First-principles data

Q: What does DFT (PBEsol) give for $\mathrm{O_{N}}$ (site 3 of 3) in Ga$_{4}$N$_{3}$P (space group Pm, No. 6) (1 in 12)?
A: The substitution energy is -1.31 eV.